First-principles data

amorphous In-Ga-O with In:Ga = 1:2, O atom (bonded to 3 Ga; 2.79 Å from the defect) at an O vacancy holding two H (charge 0; as two H on metals; the missing O was bonded to 3 Ga; nearest metals Ga at 1.9 Å, Ga at 2.3 Å, Ga at 2.7 Å, Ga at 3.0 Å and Ga at 3.3 Å) / LAK on r2SCAN geometries (remark: such values missed their lab check; a learned potential made the glass; includes a lasting rearrangement of the glass) / ¹⁷O QCC (C_Q) 5.43 MHz
amorphous In-Zn oxide (In:Zn = 1:2), O atom (bonded to 2 In and 2 Zn at 1.92 to 2.33 Å), defect-free, quenched sample 5 / LAK on r2SCAN geometries (remark: such values missed their lab check; a learned potential made the glass) / ¹⁷O QCC (C_Q) -2.58 MHz
amorphous indium gallium zinc oxide with an atomic ratio of In:Ga:Zn = 4:1:1, O atom (bonded to 4 In; 3.53 Å from the defect) at an O vacancy holding one H (charge +1; as H on metal; the missing O was bonded to 4 In; nearest metals In at 2.1 Å, In at 2.2 Å, In at 2.3 Å, In at 2.8 Å and In at 3.8 Å) / HSE06 on r2SCAN geometries (remark: such values missed their lab check; a learned potential made the glass) / ¹⁷O QCC (C_Q) -3.21 MHz
amorphous In-Ga-Zn oxide (In:Ga:Zn = 3:2:1), O atom (bonded to 2 Ga and 1 Zn; to 1 In, 2 Ga and 1 Zn without the defect; 1.81 Å from the defect) at interstitial H (charge -1; as a hydroxyl; nearest metals Ga at 2.5 Å, Ga at 2.6 Å, Ga at 2.6 Å, In at 2.8 Å and In at 2.8 Å) / HSE06 on r2SCAN geometries (remark: such values missed their lab check; a learned potential made the glass; it may ionize in a larger cell; metals trap two of the electrons, and in HSE06 such forms are almost never as stable as charge +1; includes a lasting rearrangement of the glass; the sign means little, as η is near 1) / ¹⁷O QCC (C_Q) -3.70 MHz
amorphous Ga-Zn-O with Ga:Zn = 2:1, O atom (bonded to 3 Ga at 1.85 to 1.98 Å), defect-free, melt-quenched sample 7 / r2SCAN with semicore states (remark: such values missed their lab check; a learned potential made the glass) / ¹⁷O QCC (C_Q) 5.72 MHz
amorphous Ga-Zn oxide (Ga:Zn = 1:1), O atom (bonded to 1 Ga and 3 Zn; 3.57 Å from the defect) at an O vacancy holding one H (charge -1; as H on metal; the missing O was bonded to 1 Ga and 3 Zn; nearest metals Zn at 1.7 Å, Zn at 1.9 Å, Ga at 2.2 Å, Zn at 2.6 Å and Ga at 3.2 Å) / LAK on r2SCAN geometries (remark: such values missed their lab check; a learned potential made the glass; metals trap two of the electrons) / ¹⁷O QCC (C_Q) 4.02 MHz
amorphous Ga-Zn-O with Ga:Zn = 5:1, O atom (bonded to 2 Ga and 1 Zn; 3.62 Å from the defect) at an O vacancy (charge +2; the missing O was bonded to 3 Ga; nearest metals Ga at 1.8 Å, Ga at 2.4 Å, Ga at 2.6 Å, Ga at 2.9 Å and Ga at 3.3 Å) / r²SCAN (remark: such values missed their lab check; a learned potential made the glass; includes a lasting rearrangement of the glass) / ¹⁷O QCC (C_Q) 5.35 MHz / EFG tensor asymmetry 0.62
amorphous In-Zn-O with In:Zn = 2:1, O atom (bonded to 2 In and 1 Zn; 3.63 Å from the defect) at interstitial H (charge -1; as a hydroxyl; nearest metals Zn at 2.5 Å, Zn at 2.7 Å, In at 2.7 Å, In at 3.0 Å and In at 3.0 Å) / LAK on r2SCAN geometries (remark: such values missed their lab check; a learned potential made the glass; the structure isn't a minimum in HSE06; it may ionize in a larger cell; metals trap two of the electrons, and in HSE06 such forms are almost never as stable as charge +1; includes a lasting rearrangement of the glass) / ¹⁷O QCC (C_Q) 4.49 MHz
amorphous In-Ga-O with In:Ga = 1:5, O atom (bonded to 3 Ga; 2.02 Å from the defect) at interstitial H (charge +1; as a hydroxyl; nearest metals Ga at 2.4 Å, Ga at 2.5 Å, Ga at 2.7 Å, Ga at 2.7 Å and In at 3.5 Å) / LAK on r2SCAN geometries (remark: such values missed their lab check; a learned potential made the glass; includes a lasting rearrangement of the glass) / ¹⁷O QCC (C_Q) 4.47 MHz
amorphous In-Ga-O with In:Ga = 1:1, O atom (bonded to 2 In and 1 Ga; 3.33 Å from the defect) at an O vacancy (charge +2; the missing O was bonded to 1 In and 2 Ga; nearest metals Ga at 1.7 Å, Ga at 1.8 Å, In at 2.1 Å, Ga at 2.9 Å and Ga at 3.2 Å) / LAK on r2SCAN geometries (remark: such values missed their lab check; a learned potential made the glass; includes a lasting rearrangement of the glass) / ¹⁷O QCC (C_Q) 4.49 MHz
amorphous In-Ga-Zn oxide (In:Ga:Zn = 10:1:1), O atom (bonded to 4 In at 2.14 to 2.32 Å), defect-free, quenched sample 6 / r2SCAN with semicore states (remark: such values missed their lab check; a learned potential made the glass) / ¹⁷O QCC (C_Q) -2.70 MHz
amorphous indium gallium zinc oxide with an atomic ratio of In:Ga:Zn = 1:2:1, O atom (of a hydroxyl; neighbours In at 2.20 Å (which has 5 O), In at 2.20 Å (6 O), Ga at 2.29 Å (5 O); H at 0.994 Å; 0.99 Å from the defect) at interstitial H (charge -1; as a hydroxyl; nearest metals In at 2.6 Å, In at 2.6 Å, Ga at 2.7 Å, Ga at 2.8 Å and Ga at 3.0 Å) / r²SCAN (remark: such values missed their lab check; a learned potential made the glass; metals trap two of the electrons, and in HSE06 such forms are almost never as stable as charge +1; includes a lasting rearrangement of the glass; the sign means little, as η is near 1) / ¹⁷O QCC (C_Q) -4.34 MHz / EFG tensor asymmetry 0.88